| formula | case | theory | remark | result |
|---|---|---|---|---|
| gaseous Ru(CH2)Cp(CO)2 | - | ωB97M-V//ωB97X-D3(BJ) | - | ground-state multiplicity 2 |
| gaseous Mo(OAc)3⁻ | anion of: tris(acetato)molybdenum | ωB97M-V//ωB97X-D3(BJ) | - | ground-state multiplicity 5 |
| gaseous Sn(allyl)⁻ | rearranged, anion of: (allyl)tin | ωB97M-V//ωB97X-D3(BJ) | - | ground-state multiplicity 3 |
| gaseous HfCpMe⁻ | anion of: (cyclopentadienyl)(methyl)hafnium | ωB97M-V//ωB97X-D3(BJ) | - | ground-state multiplicity 2 |
| gaseous ReI4⁺ | cation of: rhenium tetraiodide | ωB97M-V//ωB97X-D3(BJ) | - | ground-state multiplicity 3 |
| gaseous As(OH)⁺ | cation of: hydroxoarsenic | ωB97M-V//ωB97X-D3(BJ) | - | ground-state multiplicity 2 |
| gaseous W(OSiH2OSiH2Cl)Cl4 | - | ωB97M-V//ωB97X-D3(BJ) | - | ground-state multiplicity 2 |
| gaseous RuF(CO)2⁻ | anion of: dicarbonylfluororuthenium | ωB97M-V//ωB97X-D3(BJ) | - | ground-state multiplicity 1 |
| gaseous HfOF⁻ | anion of: fluorooxohafnium | ωB97M-V//ωB97X-D3(BJ) | - | ground-state multiplicity 1 |
| gaseous Ir(cyclo[CH2CH2CHCHCH2CHCHCH])(MeCp) | - | ωB97M-V//ωB97X-D3(BJ) | - | ground-state multiplicity 2 |
| gaseous MoEt⁺ | rearranged, cation of: ethylmolybdenum | ωB97M-V//ωB97X-D3(BJ) | - | ground-state multiplicity 5 |
| gaseous RhCp(chd) | chd: 1,3-cyclohexadiene | ωB97M-V//PBE0-D3(BJ) | - | spin multiplicity of the ground state 1 |
| gaseous BCl(OEt)⁻ | in loosely held pieces, anion of: chloro(ethoxo)boron | ωB97M-V//ωB97X-D3(BJ) | - | ground-state multiplicity 1 |
| gaseous SnCl | - | ωB97M-V//PBE0-D3(BJ) | spin-orbit coupling is treated only roughly | spin multiplicity of the ground state 2 |
| gaseous MnI(CO)5 | - | ωB97M-V//PBE0-D3(BJ) | - | spin multiplicity of the ground state 1 |
| gaseous PdI2⁺ | rearranged, cation of: palladium diiodide | ωB97M-V//ωB97X-D3(BJ) | - | ground-state multiplicity 2 |
| gaseous IrCp(NH3) | name: ammine(cyclopentadienyl)iridium | ωB97M-V//ωB97X-D3(BJ) | - | ground-state multiplicity 3 |
| gaseous PtO2⁻ | anion of: platinum dioxide | ωB97M-V//ωB97X-D3(BJ) | - | ground-state multiplicity 2 |
| gaseous Fe(C6H6)(chd) | chd: 1,3-cyclohexadiene | ωB97M-V//PBE0-D3(BJ) | - | spin multiplicity of the ground state 1 |
| gaseous FeBr(CO)2⁻ | anion of: bromodicarbonyliron | ωB97M-V//ωB97X-D3(BJ) | spin-contaminated | ground-state multiplicity 3 |
| gaseous RuH(PF3)3⁻ | anion of: hydridotris(trifluorophosphine)ruthenium | ωB97M-V//ωB97X-D3(BJ) | - | ground-state multiplicity 1 |
| gaseous GaMe2(NMe3)⁻ | anion of: dimethyl(trimethylamine)gallium | ωB97M-V//ωB97X-D3(BJ) | - | ground-state multiplicity 1 |
| gaseous FeBr(CO)3⁺ | cation of: bromotricarbonyliron | ωB97M-V//ωB97X-D3(BJ) | - | ground-state multiplicity 5 |
| gaseous Bi(OtBu)⁺ | cation of: (tert-butoxo)bismuth | ωB97M-V//ωB97X-D3(BJ) | - | ground-state multiplicity 2 |
| gaseous Ru(acac) | name: (acetylacetonato)ruthenium | ωB97M-V//ωB97X-D3(BJ) | a ground state's spin is unsure | ground-state multiplicity 2 |
| gaseous V(SH)2⁻ | anion of: bis(sulfanyl)vanadium | ωB97M-V//ωB97X-D3(BJ) | - | ground-state multiplicity 5 |
| gaseous [Au(iPr-fmd)]2 | iPr-fmd: N,N'-diisopropylformamidinato | ωB97M-V//PBE0-D3(BJ) | - | spin multiplicity of the ground state 1 |
| gaseous P(OMe)⁻ | anion of: methoxophosphorus | ωB97M-V//ωB97X-D3(BJ) | - | ground-state multiplicity 2 |
| gaseous Si(SH)2 | name: bis(sulfanyl)silicon | ωB97M-V//ωB97X-D3(BJ) | - | ground-state multiplicity 1 |
| gaseous BCl(NH3) | name: amminechloroboron | ωB97M-V//ωB97X-D3(BJ) | - | ground-state multiplicity 1 |
| gaseous WS⁻ | anion of: tungsten monosulfide | ωB97M-V//ωB97X-D3(BJ) | a ground state's spin is unsure | ground-state multiplicity 4 |
| gaseous IrF3(OH)⁻ | anion of: trifluoro(hydroxo)iridium | ωB97M-V//ωB97X-D3(BJ) | - | ground-state multiplicity 3 |